Relaxed structures from a DFT study of an In vacancy near the interface of Al2O3 on cation-terminated In0.5Ga0.5As(001)

They can include metastable forms and reference structures, such as a clean host or a free molecule. Learned potentials proposed many of the starting structures, and made any amorphous part.

A periodic cell (Al58As48Ga28H2In27O98, net moment 1 μB), relaxed in r2SCAN:
261
Lattice="11.849 0 0 0 11.7451 0 0.4268 0.5867 31.418" pbc="T T T"
In 0.439 0.197 0.098
Ga 9.181 3.274 0.131
O 7.946 10.66 0.136
In 11.317 6.538 0.285
Ga 2.589 3.344 0.388
In 6.209 0.135 0.477
Ga 2.932 9.252 0.878
Ga 9.027 9.332 0.857
As 4.496 4.765 1.462
As 7.728 1.895 1.67
As 7.579 7.528 1.748
As 10.43 4.625 1.771
As 1.558 7.489 1.775
As 10.645 10.79 1.918
As 4.464 10.707 2
As 1.541 1.889 2.123
Ga 3.512 6.5 2.813
In 5.992 3.3 3.133
Ga 8.964 6.047 3.143
Ga 9.216 0.527 3.191
In 6.109 9.091 3.279
Ga 3.048 0.426 3.374
In 0.162 9.103 3.373
As 0.753 3.4 4.172
As 10.349 7.518 4.64
As 7.794 10.626 4.621
As 4.497 1.813 4.736
As 7.63 4.637 4.695
As 4.458 7.637 4.734
As 10.61 1.942 4.807
As 1.763 10.571 4.793
In 0.155 5.877 5.911
Ga 2.698 2.992 5.988
In 6.081 0.227 6.122
Ga 8.991 9.005 6.112
Ga 9.025 3.232 6.21
In 5.981 6.017 6.174
Ga 3.043 9.062 6.216
In 11.924 0.188 6.266
As 4.224 4.546 7.466
As 1.655 7.472 7.506
As 7.645 1.709 7.616
As 10.384 4.682 7.644
As 7.582 7.567 7.59
As 10.291 10.449 7.642
As 4.469 10.513 7.626
As 1.672 1.617 7.749
In 5.931 3.184 8.982
Ga 3.042 6.069 9.009
In 11.927 8.95 9.034
Ga 3.09 0.18 9.137
Ga 8.968 0.22 9.104
In 11.92 3.159 9.133
Ga 8.973 6.136 9.071
In 6.018 9.023 9.112
As 7.579 4.64 10.486
As 1.676 4.674 10.548
As 4.404 7.506 10.527
As 1.659 10.446 10.522
As 4.431 1.706 10.555
As 10.333 1.668 10.586
As 10.342 7.541 10.578
As 7.612 10.497 10.575
In 6.056 0.273 12.032
Ga 3.037 3.196 11.976
Ga 8.956 3.193 11.98
In 6.041 6.097 12.04
Ga 3.006 8.969 11.956
Ga 8.969 9.009 12.024
In 11.947 11.933 12.048
In 11.943 6.095 12.085
As 4.388 10.465 13.337
As 1.658 1.778 13.454
As 7.627 1.786 13.495
As 4.414 4.621 13.479
As 10.338 4.601 13.528
As 10.318 10.45 13.496
As 7.644 7.55 13.553
As 1.665 7.605 13.554
Ga 3.074 11.986 14.733
Ga 3.058 6.089 14.929
In 5.989 9.111 14.88
Ga 8.998 12.012 14.883
In 5.965 3.169 15.013
In 11.928 3.179 15.082
Ga 9.012 6.04 15.051
In 11.813 8.966 15.069
As 1.609 10.687 16.206
As 4.489 1.446 16.331
As 7.457 10.748 16.293
As 4.498 7.543 16.376
As 10.37 1.555 16.494
As 7.641 4.527 16.526
As 1.763 4.684 16.475
As 10.374 7.416 16.677
Ga 2.907 9.045 17.407
Ga 8.762 9.108 17.493
Ga 3.074 2.9 17.627
In 6.424 6.439 17.794
In 0.438 0.477 18.023
Ga 8.881 2.807 17.994
O 1.531 7.997 18.151
In 6.087 0.388 18.28
In 0.501 6.181 18.294
O 7.384 8.162 18.39
O 1.627 2.121 18.591
O 7.852 1.493 18.925
O 4.341 3.337 18.94
H 9.659 3.689 19.007
O 2.826 10.021 19.085
O 8.761 10.17 19.114
O 3.384 6.034 19.51
O 4.344 0.709 19.605
Al 1.364 8.982 19.587
O 5.74 10.258 19.668
O 0.748 4.634 19.763
Al 4.591 4.846 19.782
O 6.084 5.838 19.792
Al 7.236 9.304 19.754
O 11.516 9.348 19.829
O 11.679 11.773 19.958
Al 1.173 2.964 20.073
Al 10.206 10.654 20.124
Al 4.051 10.794 20.144
O 11.817 6.975 20.472
Al 4.394 2.255 20.58
Al 8.032 1.488 20.747
O 11.489 2.513 20.824
O 6.295 2.22 20.899
Al 3.125 6.826 20.996
O 2.287 8.331 20.951
O 9.596 0.504 21.112
O 2.622 2.944 21.093
Al 0.491 5.528 21.247
O 7.221 8.223 21.194
Al 11.03 8.355 21.337
O 4.775 4.04 21.375
Al 6.223 6.727 21.358
O 9.615 9.554 21.41
O 8.592 3.112 21.497
Al 11.452 0.856 21.63
O 3.216 10.632 21.8
Al 10.321 3.299 21.944
Al 6.733 3.706 21.907
O 7.367 11.944 21.926
O 2.154 5.675 21.994
O 4.578 6.949 21.988
O 4.328 1.213 22.182
O 10.99 4.923 22.23
O 1.276 0.938 22.395
Al 3.101 4.094 22.441
O 6.957 5.455 22.358
O 9.921 7.406 22.474
Al 8.519 8.57 22.497
O 0.361 9.069 22.524
Al 2.18 9.263 22.469
Al 6.009 1.106 22.619
Al 9.003 11.514 22.81
Al 2.898 12.116 22.833
O 10.886 11.461 23.029
O 11.039 2.341 23.258
O 6.547 2.717 23.36
Al 10.315 6.042 23.487
O 1.636 3.765 23.616
O 2.902 8.118 23.64
O 4.188 4.77 23.702
O 8.574 9.982 23.669
Al 1.069 2.078 23.797
Al 3.828 6.578 23.806
O 7.622 7.706 23.834
Al 11.83 10.244 23.817
O 8.863 1.191 23.953
Al 7.31 6.002 24.041
O 1.817 10.354 24.067
O 8.982 5.192 24.238
O 6.197 0.483 24.387
O 2.825 1.304 24.372
O 11.783 6.376 24.444
Al 7.357 1.801 24.607
Al 1.216 5.123 24.74
O 5.291 6.827 24.752
Al 10.341 1.701 24.904
Al 2.422 9.002 25.103
Al 8.19 8.962 25.099
O 12.12 1.472 25.243
O 11.044 9.578 25.24
Al 5.059 4.694 25.259
O 6.825 4.812 25.255
O 2.661 5.959 25.264
O 6.368 9.569 25.396
O 9.489 7.589 25.559
Al 8.564 4.163 25.715
Al 11.423 7.79 25.707
O 10.265 3.38 25.791
Al 3.714 1.493 25.9
Al 5.408 8.184 25.901
Al 6.097 11.251 25.867
O 4.643 3.062 25.988
O 7.855 2.544 26.074
O 1.263 8.339 26.223
O 3.743 8.787 26.229
O 9.773 0.521 26.273
O 1.067 4.322 26.325
O 4.596 11.837 26.556
O 8.604 9.727 26.696
Al 10.306 10.53 26.701
Al 0.767 1.073 26.853
O 4.551 5.388 26.934
Al 2.643 5.129 27.045
Al 11.445 3.69 27.101
O 11.157 6.586 27.053
Al 9.392 6.678 27.064
O 6.579 7.506 27.096
O 12.118 11.201 27.075
O 2.418 1.523 27.151
O 6.97 12.077 27.218
O 8.747 5.065 27.257
Al 8.487 1.296 27.369
Al 2.611 8.131 27.616
Al 4.882 3.69 27.761
O 11.583 2.097 27.885
O 1.934 6.482 27.995
Al 7.633 8.872 28.039
Al 5.614 6.366 28.149
O 10.827 9.486 28.216
O 3.128 3.835 28.252
O 4.174 7.597 28.428
O 6.056 9.756 28.445
Al 5.444 12.126 28.376
O 4.946 2.122 28.503
O 8.844 2.687 28.54
O 6.297 4.644 28.492
Al 12.123 6.234 28.455
O 8.869 7.495 28.471
Al 12.21 10.455 28.642
Al 8.045 4.24 28.723
O 11.774 4.521 28.696
O 1.959 9.563 28.72
Al 3.111 1.975 28.791
O 9.26 12.072 28.816
Al 10.561 1.46 29.237
O 3.734 11.933 29.156
Al 5.195 8.612 29.443
Al 9.999 8.507 29.462
O 8.436 9.528 29.532
O 11.421 7.208 29.674
O 11.757 11.814 29.74
O 6.197 7.163 29.756
Al 3.02 10.524 29.787
Al 8.105 11.192 29.8
O 6.549 12.057 29.857
O 1.756 2.156 29.989
Al 0.662 3.57 30.035
O 8.372 4.8 30.417
O 10.923 2.712 30.58
O 4.175 9.425 30.599
H 4.07 3.146 30.945
O 1.504 4.702 31.066
O 10.486 8.861 31.175
O 2.172 10.892 31.289
In 7.081 6.296 31.4

A periodic cell (Al58As48Ga28H2In27O98, net moment 1 μB), relaxed in r2SCAN:
261
Lattice="11.849 0 0 0 11.7451 0 0.4268 0.5867 31.418" pbc="T T T"
In 6.612 5.691 -0.001
O 7.912 10.674 0.131
Ga 9.172 3.275 0.154
H 3.192 2.017 0.251
In 11.303 6.631 0.306
In 6.139 0.134 0.478
Ga 2.439 3.314 0.726
Ga 9.025 9.372 0.829
Ga 2.925 9.263 0.9
As 4.453 4.741 1.477
As 7.715 1.869 1.641
As 7.543 7.578 1.738
As 10.451 4.665 1.751
As 1.608 7.46 1.762
As 10.669 10.857 1.936
As 4.312 10.874 2.045
As 1.357 2.545 2.955
In 6.009 3.307 3.078
Ga 3.202 6.092 3.129
Ga 8.956 6.074 3.112
Ga 9.156 0.549 3.234
In 5.974 9.133 3.226
In 0.242 9.108 3.307
Ga 2.95 0.628 3.62
As 10.618 2.02 4.549
As 1.902 4.415 4.503
As 7.799 10.564 4.544
As 10.381 7.566 4.584
As 7.631 4.671 4.655
As 4.425 7.608 4.685
As 4.683 1.82 4.814
As 1.758 10.578 4.833
In 0.134 5.966 5.934
In 6.214 0.18 6.147
In 11.908 0.362 6.124
Ga 9.075 3.227 6.079
In 6.085 6.16 6.129
Ga 9.076 9.064 6.08
Ga 3.243 3.215 6.221
Ga 3.107 9.054 6.205
As 1.708 7.483 7.512
As 1.774 1.744 7.597
As 7.746 1.727 7.598
As 10.411 4.662 7.59
As 7.687 7.644 7.584
As 4.516 10.529 7.61
As 10.392 10.542 7.585
As 4.525 4.713 7.663
Ga 9.06 6.163 9.033
In 0.137 9.013 8.995
Ga 9.059 0.25 9.086
Ga 3.12 0.262 9.052
In 0.164 3.192 9.075
In 6.118 3.184 9.073
Ga 3.097 6.135 9.07
In 6.081 9.065 9.104
As 4.481 1.732 10.53
As 1.726 4.7 10.547
As 7.704 4.695 10.522
As 4.473 7.568 10.549
As 10.409 7.587 10.545
As 1.722 10.51 10.476
As 10.421 1.714 10.559
As 7.679 10.539 10.559
Ga 3.057 9.036 11.942
In 6.101 0.296 12.013
Ga 3.094 3.217 11.966
Ga 9.056 3.225 11.991
In 6.099 6.123 12.041
Ga 9.021 9.036 12.003
In 12.005 11.962 12.027
In 11.991 6.137 12.069
As 4.439 10.5 13.339
As 1.709 1.8 13.448
As 7.68 1.813 13.472
As 4.463 4.646 13.469
As 10.408 4.638 13.537
As 1.714 7.647 13.533
As 7.697 7.58 13.549
As 10.368 10.478 13.477
Ga 3.115 12.007 14.733
Ga 9.032 0.282 14.867
Ga 3.095 6.116 14.913
In 6.025 9.124 14.878
In 6.013 3.186 14.998
Ga 9.055 6.064 15.049
In 11.974 3.193 15.081
In 11.848 8.986 15.056
As 1.643 10.704 16.2
As 4.524 1.473 16.324
As 7.488 10.766 16.285
As 4.524 7.561 16.374
As 10.397 1.572 16.483
As 7.68 4.543 16.52
As 1.8 4.706 16.465
As 10.406 7.439 16.672
Ga 2.921 9.052 17.409
Ga 8.777 9.115 17.488
Ga 3.086 2.908 17.616
In 6.44 6.437 17.79
In 0.447 0.476 18.016
Ga 8.9 2.809 17.991
O 1.542 8.004 18.148
In 6.094 0.392 18.272
In 0.521 6.182 18.288
O 7.399 8.163 18.38
O 1.635 2.126 18.575
O 7.86 1.497 18.917
O 4.343 3.337 18.939
H 9.672 3.684 19.013
O 2.826 10.023 19.089
O 8.761 10.172 19.112
O 3.374 6.029 19.511
O 4.343 0.705 19.598
Al 1.366 8.983 19.586
Al 7.237 9.3 19.747
O 5.742 10.255 19.66
O 0.743 4.629 19.755
Al 4.586 4.846 19.781
O 6.077 5.839 19.787
O 11.514 9.34 19.826
O 11.674 11.768 19.948
Al 1.169 2.959 20.06
Al 10.206 10.646 20.119
Al 4.054 10.791 20.143
O 11.812 6.966 20.468
Al 4.388 2.252 20.569
Al 8.029 1.481 20.738
O 11.485 2.506 20.811
O 6.289 2.21 20.891
Al 3.116 6.818 20.999
O 2.285 8.326 20.951
O 9.592 0.496 21.109
O 2.613 2.935 21.086
Al 0.481 5.517 21.242
O 7.213 8.215 21.186
Al 11.022 8.342 21.33
O 4.768 4.033 21.371
Al 6.214 6.72 21.358
O 9.608 9.544 21.407
O 8.582 3.104 21.49
Al 11.441 0.848 21.625
O 3.213 10.624 21.805
Al 10.311 3.289 21.927
Al 6.722 3.695 21.902
O 7.359 11.931 21.911
O 2.144 5.664 21.994
O 4.569 6.934 21.992
O 4.319 1.211 22.17
O 10.976 4.912 22.221
O 1.263 0.926 22.385
Al 3.088 4.08 22.438
O 6.943 5.442 22.355
O 9.91 7.393 22.471
Al 8.508 8.555 22.489
O 0.354 9.054 22.512
Al 2.173 9.252 22.473
Al 6 1.094 22.601
Al 8.991 11.496 22.8
Al 2.89 12.117 22.816
O 10.873 11.445 23.028
O 11.021 2.325 23.24
O 6.534 2.702 23.353
Al 10.293 6.021 23.481
O 1.617 3.751 23.61
O 2.885 8.094 23.642
O 4.171 4.744 23.708
O 8.547 9.966 23.662
Al 1.051 2.064 23.786
Al 3.809 6.553 23.809
O 7.601 7.685 23.823
Al 11.812 10.218 23.809
O 8.844 1.176 23.943
Al 7.281 5.982 24.043
O 1.793 10.325 24.074
O 8.956 5.174 24.236
O 6.176 0.463 24.37
O 2.804 1.294 24.359
O 11.757 6.348 24.448
Al 7.336 1.78 24.597
Al 1.199 5.103 24.742
O 5.272 6.794 24.761
Al 10.321 1.688 24.888
Al 8.154 8.938 25.087
Al 2.389 8.969 25.106
O 12.096 1.464 25.229
O 11.006 9.534 25.211
Al 5.031 4.668 25.274
O 6.8 4.786 25.258
O 2.644 5.935 25.272
O 6.327 9.541 25.383
O 9.457 7.56 25.568
Al 8.539 4.142 25.713
Al 11.389 7.754 25.711
O 10.242 3.365 25.785
Al 6.055 11.227 25.845
Al 3.678 1.469 25.894
Al 5.378 8.156 25.905
O 4.61 3.034 26.006
O 7.829 2.518 26.071
O 1.229 8.301 26.224
O 3.711 8.748 26.233
O 9.745 0.495 26.256
O 1.051 4.294 26.325
O 4.554 11.808 26.537
O 8.56 9.709 26.679
Al 10.266 10.495 26.657
Al 0.724 1.043 26.837
O 4.516 5.349 26.958
O 12.102 11.153 26.999
O 2.377 1.492 27.141
Al 11.425 3.677 27.099
Al 2.611 5.088 27.066
O 11.126 6.533 27.058
Al 9.361 6.648 27.069
O 6.546 7.477 27.098
O 6.919 12.055 27.2
Al 8.442 1.255 27.342
O 8.717 5.034 27.263
Al 2.587 8.085 27.614
Al 4.845 3.649 27.784
O 11.546 2.075 27.862
O 1.902 6.446 28.008
Al 7.602 8.849 28.032
O 10.792 9.431 28.149
Al 5.59 6.335 28.16
O 3.086 3.789 28.286
O 4.146 7.568 28.44
O 6.023 9.732 28.438
Al 5.4 12.078 28.37
O 4.896 2.079 28.532
O 8.863 2.659 28.529
O 6.275 4.598 28.499
Al 12.087 6.207 28.474
O 8.837 7.476 28.467
Al 12.183 10.392 28.554
Al 8.03 4.211 28.734
O 11.78 4.484 28.718
O 1.927 9.513 28.701
Al 3.062 1.907 28.787
O 9.18 12.047 28.79
O 3.683 11.873 29.126
Al 10.445 1.494 29.176
Al 9.973 8.499 29.443
Al 5.172 8.586 29.451
O 8.407 9.512 29.523
O 11.655 11.747 29.608
O 11.386 7.199 29.681
O 6.178 7.139 29.753
Al 2.989 10.463 29.776
Al 8.051 11.171 29.799
O 6.49 12.018 29.859
O 1.694 2.05 29.995
Al 0.647 3.506 30.058
O 8.357 4.775 30.42
O 10.894 2.66 30.574
O 4.17 9.417 30.612
O 10.492 8.926 31.135
O 1.474 4.569 31.159
In 0.715 0.624 31.346
O 2.123 10.839 31.261

A periodic cell (Al58As48Ga28H2In27O98, net moment 1 μB), relaxed in r2SCAN:
261
Lattice="11.849 0 0 0 11.7451 0 0.4268 0.5867 31.418" pbc="T T T"
In 6.475 5.671 0.034
O 7.872 10.658 0.142
In 0.523 0.048 0.172
Ga 2.564 3.324 0.364
In 6.066 0.039 0.501
In 10.924 6.511 0.557
Ga 2.913 9.068 0.916
Ga 8.923 9.32 0.862
As 7.693 1.834 1.49
As 4.359 4.771 1.509
As 7.478 7.536 1.733
As 1.519 7.331 1.756
As 10.599 10.718 1.885
As 1.579 1.706 1.99
As 4.364 10.639 2.043
As 11.576 3.082 2.792
Ga 9.243 6.31 2.933
In 6.024 3.348 2.99
Ga 9.105 0.396 3.12
Ga 3.04 6.058 3.231
In 5.992 9.016 3.327
In 0.242 9.08 3.283
Ga 3.063 0.406 3.498
As 7.822 4.725 4.412
As 1.681 4.438 4.53
As 10.489 1.821 4.592
As 7.726 10.572 4.572
As 4.616 1.858 4.692
As 4.394 7.539 4.727
As 10.443 7.62 4.678
As 1.799 10.519 4.808
Ga 9.083 3.301 6.025
In 0.256 6.06 6.021
In 6.197 6.117 6.018
In 6.153 0.273 6.109
Ga 3.172 3.302 6.119
Ga 9.07 9.116 6.093
In 0.196 0.327 6.151
Ga 3.148 9.051 6.239
As 7.755 1.784 7.54
As 1.821 1.791 7.597
As 4.577 4.714 7.579
As 10.438 4.706 7.559
As 1.741 7.574 7.61
As 7.697 7.642 7.556
As 4.532 10.574 7.61
As 10.416 10.587 7.576
Ga 9.069 0.304 9.049
In 6.135 3.217 9.047
Ga 3.168 6.148 9.039
Ga 9.075 6.173 9.019
In 0.142 9.08 9.046
Ga 3.141 0.292 9.059
In 0.166 3.22 9.052
In 6.098 9.079 9.074
As 10.431 1.745 10.549
As 4.51 1.762 10.523
As 1.765 4.715 10.512
As 7.716 4.716 10.518
As 4.504 7.591 10.546
As 10.416 7.604 10.542
As 1.741 10.564 10.505
As 7.703 10.563 10.523
Ga 3.076 9.055 11.938
In 6.125 0.309 11.992
In 12.011 0.26 12.038
Ga 3.114 3.239 11.956
Ga 9.07 3.251 11.983
In 6.122 6.147 12.042
In 0.175 6.151 12.04
Ga 9.033 9.06 11.991
As 4.461 10.521 13.332
As 1.727 1.833 13.453
As 7.696 1.829 13.463
As 4.481 4.666 13.467
As 10.432 4.663 13.525
As 7.717 7.605 13.549
As 1.732 7.659 13.527
As 10.379 10.5 13.473
Ga 3.131 0.281 14.726
Ga 9.041 0.299 14.864
Ga 3.11 6.129 14.912
In 6.037 9.141 14.874
In 6.027 3.197 14.992
Ga 9.078 6.084 15.042
In 11.859 8.997 15.043
In 11.987 3.22 15.082
As 1.658 10.713 16.189
As 4.536 1.486 16.328
As 7.501 10.778 16.286
As 4.54 7.575 16.373
As 10.402 1.594 16.482
As 7.7 4.551 16.515
As 1.819 4.717 16.474
As 10.426 7.452 16.672
Ga 2.935 9.064 17.404
Ga 8.786 9.12 17.48
Ga 3.096 2.914 17.628
In 6.452 6.437 17.785
In 0.453 0.487 17.995
Ga 8.906 2.819 18.002
O 1.56 8.015 18.148
In 6.109 0.399 18.269
In 0.542 6.189 18.293
O 7.414 8.161 18.38
O 1.641 2.128 18.585
O 7.863 1.511 18.939
O 4.357 3.336 18.953
H 9.674 3.685 19.036
O 2.842 10.039 19.089
O 8.765 10.178 19.108
O 3.366 6.019 19.515
O 4.372 0.712 19.62
Al 1.383 9.003 19.579
Al 7.247 9.296 19.744
O 5.754 10.253 19.668
O 0.736 4.621 19.765
Al 4.591 4.849 19.789
O 6.079 5.844 19.787
O 11.532 9.349 19.829
O 11.668 11.778 19.932
Al 1.173 2.955 20.072
Al 10.209 10.643 20.111
Al 4.072 10.797 20.147
O 11.814 6.964 20.466
Al 4.408 2.259 20.585
Al 8.035 1.492 20.759
O 6.305 2.228 20.929
O 11.498 2.505 20.857
O 2.289 8.335 20.948
Al 3.108 6.82 20.996
O 9.596 0.498 21.123
O 2.62 2.925 21.092
Al 0.473 5.516 21.245
O 7.218 8.216 21.19
Al 11.034 8.344 21.325
O 4.766 4.04 21.385
Al 6.215 6.722 21.355
O 9.617 9.536 21.393
O 8.596 3.107 21.527
Al 11.452 0.828 21.606
O 3.218 10.636 21.808
Al 6.747 3.702 21.937
Al 10.323 3.291 21.97
O 2.137 5.666 21.999
O 4.565 6.927 21.982
O 7.372 11.955 21.955
O 4.338 1.224 22.199
O 10.979 4.921 22.246
O 1.265 0.924 22.393
Al 3.088 4.079 22.433
O 6.941 5.454 22.372
O 9.921 7.399 22.473
Al 8.521 8.561 22.483
O 0.359 9.059 22.515
Al 2.178 9.262 22.47
Al 6.017 1.114 22.649
Al 9.001 11.518 22.823
Al 2.901 12.127 22.819
O 10.883 11.453 23.031
O 11.016 2.36 23.309
O 6.563 2.717 23.402
Al 10.28 6.036 23.498
O 1.62 3.742 23.606
O 2.902 8.105 23.628
O 4.16 4.744 23.716
O 8.576 9.973 23.659
Al 1.035 2.062 23.787
Al 3.812 6.555 23.799
O 7.631 7.697 23.832
Al 11.817 10.218 23.813
O 8.852 1.168 24.01
Al 7.24 6.01 24.066
O 1.794 10.318 24.087
O 8.947 5.184 24.257
O 6.189 0.485 24.43
O 2.814 1.271 24.378
O 11.74 6.353 24.476
Al 7.351 1.794 24.666
Al 1.187 5.108 24.714
O 5.312 6.815 24.699
Al 10.324 1.682 24.946
Al 8.187 8.947 25.082
Al 2.4 8.955 25.101
O 12.102 1.413 25.228
O 2.607 5.974 25.238
O 11.021 9.545 25.23
Al 5.031 4.624 25.257
O 6.792 4.782 25.27
O 6.362 9.558 25.379
O 9.479 7.567 25.58
Al 8.541 4.164 25.722
Al 11.403 7.753 25.744
Al 3.718 1.441 25.898
O 10.238 3.353 25.861
Al 5.398 8.17 25.855
Al 6.114 11.227 25.9
O 4.634 3.009 25.992
O 7.855 2.54 26.15
O 1.241 8.314 26.239
O 3.728 8.719 26.218
O 9.75 0.507 26.348
O 1.049 4.287 26.294
O 4.604 11.799 26.581
O 8.58 9.716 26.675
Al 10.284 10.482 26.68
Al 0.792 0.982 26.803
O 4.458 5.363 26.881
Al 2.571 5.11 27.038
O 2.417 1.458 27.135
Al 11.481 3.625 27.112
O 11.129 6.575 27.129
Al 9.37 6.677 27.09
O 6.519 7.483 27.075
O 12.103 11.126 27.065
O 8.674 5.075 27.26
O 6.978 12.058 27.265
Al 8.457 1.315 27.456
Al 2.592 8.061 27.61
O 11.597 1.995 27.839
Al 4.781 3.664 27.758
O 1.86 6.441 28.026
Al 7.587 8.874 28.021
Al 5.506 6.379 28.121
O 3.045 3.8 28.233
O 10.824 9.372 28.179
O 6 9.732 28.411
Al 5.398 12.1 28.391
O 4.88 2.096 28.503
O 6.117 4.689 28.496
O 8.789 7.487 28.476
O 4.124 7.552 28.45
Al 12.054 6.19 28.572
Al 0.417 10.264 28.569
Al 7.834 4.433 28.695
O 11.741 4.443 28.706
O 2.01 9.468 28.707
Al 3.049 1.928 28.8
O 8.428 2.774 28.807
O 9.288 12.2 28.915
Al 10.879 1.138 29.227
O 3.688 11.89 29.181
Al 5.178 8.583 29.437
O 8.433 9.594 29.446
Al 9.943 8.471 29.472
O 6.187 7.153 29.729
O 11.912 11.557 29.739
O 11.271 7.07 29.83
Al 3.023 10.456 29.821
Al 8.088 11.229 29.811
O 1.638 2.059 29.928
O 6.508 12.04 29.853
Al 0.566 3.477 30.07
O 10.836 2.506 30.433
O 8.26 4.839 30.392
O 4.207 9.385 30.621
Ga 9 3.073 30.679
H 3.949 3.124 30.816
O 1.364 4.568 31.16
O 10.376 8.892 31.154
O 2.179 10.741 31.325
